Computed values

Task: estimate the r2SCAN result for BaCaCoN2 (C2/m, monoclinic).
Answer: dE_g/dP -25.4 meV/GPa, calculated hydrostatic deformation potential of the gap (dE_g/dlnV) 1.42 eV, calculated rate of change of the minimum vertical gap with the natural logarithm of volume 0.94 eV, logarithmic volume derivative of the magnetic moment 0.49 and bulk modulus B 56.0 GPa

Task: estimate the r2SCAN result for BaLaCuO3 (Cmcm, orthorhombic).
Answer: dE_g/dP 33.6 meV/GPa, calculated hydrostatic deformation potential of the gap (dE_g/dlnV) -1.56 eV, calculated rate of change of the minimum vertical gap with the natural logarithm of volume -0.97 eV and bulk modulus B 46.4 GPa